Computed values

Q: What does revTPSS give for SnGe₂O₆ [#15]?
A: The ΔHf is -1.63 eV/atom.

Task: estimate the r²SCAN result for Cd₂SSe [#129].
Answer: lattice constant a 3.947 angstrom, lattice constant c 11.12 angstrom, density ρ 6.437 g cm⁻³, ⟨dNN⟩ 2.715 angstrom and minimum distance between any two atoms 2.669 angstrom

Task: estimate the optB88-vdW result for GaAs (remark: doubtful: it includes the strain energy of another functional's geometry).
Answer: ΔHf -0.33 eV/atom
When GaAs (F-43m) is measured, the formation enthalpy is -74.1 kJ/mol, or -0.384 eV/atom (zincblende, 298.15 K).

Q: What does rVV10 give for HfPtSe₂Te₂ [#156]?
A: The average DOS within approximately ±0.4 eV of the Fermi level is 0.225 states/eV per atom.